Simulation summary

SrAu2SnSe4 (space group I222), (010) surface, 15.8 Å film by SOGGA -> electron affinity (EA) 4.23 eV
Sn$_{3}$Ge$_{4}$S$_{3}$Te$_{4}$ (space group Cm, no. 8) by HSE06 -> calculated widest DOS gap near the Fermi level E$_{F}$ 0.648 eV, calculated energy gap between occupied and unoccupied states 0.648 eV
Y2TiNbGe2 (space group P-4m2) by PBEsol -> average DOS within approximately ±0.4 eV of the Fermi level 0.855 states/eV per atom
MoIrO6 (space group P4/mnc), Pt substituting for Ir, 1 in 4 by HSE06 (remark: doubtful: the cell isn't fully relaxed) -> substitution energy E$_{sub}$ 1.63 eV
Pb6SnS3Se4 (space group P1), neutral S-on-Pb antisite (site 1 of 6), 28-atom cell by PBEsol -> average nearest-neighbor outward relaxation at the defect site 0.174 Å, maximum host-atom displacement Δr$_{max}$ 0.639 Å
HfPtGa$_{6}$ intermetallic (space group R-3m, no. 166) by HSE06 -> average DOS within approximately ±0.4 eV of the Fermi level 0.254 states/eV per atom
Sr4NiS6 (space group R-3c) by PBEsol -> ΔH$_{f}$ -1.56 eV per atom
hafnium tantalum niobium nitride (HfTa$_{2}$NbN$_{4}$) (space group P3m1, no. 156) by PBEsol -> elastic stiffness c33 653.3 GPa, elastic stiffness c44 185.8 GPa, ν$_{VRH}$ 0.244, isotropic aggregate V$_{P}$ 6.728 km/s, transverse acoustic velocity v$_{T}$ in polycrystalline form 3.914 km/s, Debye temperature from elastic wave velocities 587.6 K
silver tin selenide (AgSn$_{4}$Se$_{5}$) (space group I4/m, no. 87), (110) slab, t$_{film}$ = 19.6 Å by BEEF-vdW (remark: doubtful: it includes the strain energy of another functional's geometry) -> surface formation energy 0.31 J/m2
HfTi$_{2}$Al$_{2}$ intermetallic (space group P4/mbm, no. 127), (100) slab, t$_{film}$ = 14.7 Å by mBEEF (remark: doubtful: it includes the strain energy of another functional's geometry) -> surface formation energy 2.02 J/m2
MoNCl$_{3}$ (space group P-1, no. 2), neutral nitrogen-site vacancy (site 2 of 2), periodic cell with 40 atoms by rVV10 (remark: doubtful: the result may have an error that comes from the set-up or the analysis) -> maximum spin magnetic moment on a single atom 0.672 μB
tantalum vanadium oxide (TaVO$_{5}$) (space group Pnma, no. 62), substitutional palladium impurity at the vanadium site, 1 in every 4 substituted by DD-r2SCANH (remark: doubtful: the moment doesn't fit the electron count, so bands are partly filled on this k-mesh) -> calculated energy gap between occupied and unoccupied states 0.000 eV, cell spin magnetic moment 2 μB, maximum spin magnetic moment on a single atom 0.770 μB